DFT results

1. WN (No. 221), interstitial Ta (Ta_i) diffusion: r²SCAN QTAIM charge of Ta in the ground-state configuration 1.97 e, Ta magnetic moment in the lowest-energy configuration 0 μ_B, relaxation volume Ω_rel of the lowest-energy state 9.3 Å³, shortest Ta–N interatomic distance in the most stable configuration 2.14 Å
2. hydroxylated α-cristobalite SiO2(101) (4.9 OH/nm², single silanols), etch step (*O)3SiF + HF(g) → (*O)2SiF2 + *OH (HF breaking the Si-O back bond; biaxially strained by +2%), 1.70 nm² surface cell: transition-state theory on HSE06-D3(BJ)//r2SCAN+rVV10 (remark: r2SCAN+rVV10 missed its lab check on barriers; a higher saddle may lie on the way) log10(r/s⁻¹) for barrier crossing per vacant site from the gas at 1 Torr and 250 °C -6.3, log10(r/s⁻¹) for barrier crossing per vacant site from the gas at 1 Torr and 600 °C -2.8, decadic logarithm of the barrier-crossing rate constant in s⁻¹ from the adsorbed state at 25 °C -13.8, decadic logarithm of the barrier-crossing rate constant in s⁻¹ from the adsorbed state at 250 °C -2.5, decadic logarithm of the barrier-crossing rate constant in s⁻¹ from the adsorbed state at 600 °C 3.6
3. 4H-SiC (No. 186), substitutional P on the Si site paired with a C-on-Si antisite defect, 4H polytype, charge 0, spin 1/2, on the quasi-cubic site of Si and the quasi-cubic site of Si, about C1 symmetry, nucleus: C with 1 P at 1.71 Å and 2 Si at 1.82 to 1.83 Å, 2.64 Å from the atom with the most spin: r2SCAN on HSE06 geometries (remark: this charge is never the stable one) integrated spin magnetization in the atom's Voronoi volume 0.037 electrons
4. m-HfO2, substitutional Te on the O site, charge +1, spin 1/2, on the O site with 3 Hf at a mean 2.08 Å, about C1 symmetry, nucleus: Hf with 6 O at 2.02 to 2.29 Å and 1 Te at 2.68 Å, 2.68 Å from the atom with the most spin: r2SCAN on HSE06 geometries (remark: this charge is never the stable one) integrated spin magnetization in the atom's Voronoi volume 0.105 electrons
5. wurtzite AlN (No. 186), substitutional Pd on the Al site, charge -2, spin 1/2, about Cs symmetry, nucleus: Pd with 4 N at 2.15 to 2.31 Å, part of the defect and with the most spin: DD-PBE0 on HSE06 geometries (remark: transition-metal guests' couplings missed their lab check; the orbital term is left out, and may be large) A_iso(¹⁰⁵Pd) 80.4 MHz, b(¹⁰⁵Pd) [A∥ = a + 2b] -39.1 MHz
6. CoSi2 (No. 225), substitutional Y on the Co site: PBEsol on r2SCAN geometries (remark: not checked against measurements) solution energy of Y relative to bulk Y and bulk Co 4.06 eV
7. Ir(CH2CHCH2)(CH2CHCH) adsorbed on the Ir(100) surface: optB88-vdW//rev-vdW-DF2 (remark: the same calculation in rev-vdW-DF2 missed its lab check) formation energy relative to Ir(s), CH4(g) and H2(g) 3.81 eV
8. polar orthorhombic (Pca21) HfO2 with Sr on 6.25% of the cation sites and Mo on 6.25% of the cation sites, stress-free, one Hf28Sr2Mo2O64 SQS, monodomain, 1 = long axis, 3 = polarization direction with fluorite as the nonpolar reference: r²SCAN (remark: not checked against measurements) piezoelectric coefficient e33 -1.90 C m⁻², piezoelectric coefficient e31 -3.28 C m⁻², piezoelectric coefficient e32 -2.04 C m⁻², piezoelectric coefficient e15 -0.42 C m⁻², piezoelectric coefficient e24 0.65 C m⁻²